| compound | symmetry | theory | result |
|---|---|---|---|
| TlAg$_2$MoCl$_8$ (thallium silver molybdenum chloride) | P$\bar{1}$, no. 2 | r2SCAN+U+rVV10 shifted to the HSE06 gap | n(589 nm) at 18° from the b axis 2.07; n(589 nm) at 5° from c 2.17; refractive index at 589 nm nearly parallel to a* 2.22 |
| Rb$_3$CrF$_6$ (rubidium chromium fluoride) | Fm$\bar{3}$m, no. 225 | r2SCAN+U | mean atomic volume 18 A^3/atom |
| Tl5AgI4Br2 | Amm2 | r2SCAN+rVV10 | formation energy from the elements -0.6 eV per atom |
| Cs$_2$Rb$_2$RuO$_4$ (cesium rubidium ruthenium oxide) | C2/m, no. 12 | r2SCAN shifted to the HSE06 gap | n(589 nm) at 34° from c 1.95; n(589 nm) at 55° from the b axis 2.21; n(589 nm) at 43° from the b axis 2.39 |
| Mn-Fe-Co compound Mn$_5$FeCo$_6$ | Cmmm, no. 65 | r²SCAN | μ$_{0M}$ 2.14 T; spin polarization ratio at the Fermi level 83 % |
| Ba-Ag-Au compound Ba$_2$AgAu | Pmc2$_1$, no. 26 | r²SCAN | mean atomic volume 35 A^3/atom |
| Nb$_3$AsN | Cmcm, no. 63 | r²SCAN | abs. cross section per particle volume (small sphere in water, 400–700 nm) 13 μm²/μm³; abs. cross section per particle volume (small sphere in water, 700–1350 nm) 4.2 μm²/μm³ |
| Nb-V-Rh compound NbV$_5$Rh$_2$ | P$\bar{4}$m2, no. 115 | r²SCAN | reflectance at 450 nm 61 %; reflectance at 550 nm 68 %; reflectance at 633 nm 70 %; reflectance at 650 nm 70 % |
| Cs$_3$EuF$_6$ (cesium europium fluoride) | R$\bar{3}$m, no. 166 | r²SCAN | formation energy from the elements -3.3 eV per atom |
| cobalt metaborate (CoB$_2$O$_4$) | C2/c, no. 15 | r2SCAN+U | electron density-of-states effective mass 17 m_0; N$_c$ at 300 K 1.7e+21 cm^-3; ΔE to next CB (same spin) 0.17 eV; effective mass of a hole (m*$_h$) 8.4 m_0; density-of-states mass m$_d$* for holes 7.4 m_0; 300 K effective density of valence-band states N$_V$ 5.1e+20 cm^-3 |
| V2Rh6Pt | C2/m | r²SCAN | imaginary part of the interband dielectric function at 0.5 eV 197; imaginary part of the interband dielectric function at 0.75 eV 121; imaginary part of the interband dielectric function at 1 eV 81; imaginary part of the interband dielectric function at 1.25 eV 76; imaginary part of the interband dielectric function at 1.5 eV 69; imaginary part of the interband dielectric function at 2 eV 51 |
| SrNiPtGe2 | I-4m2 | r²SCAN | ρλ along the worst axis 14.3 ×10⁻¹⁶ Ω m² |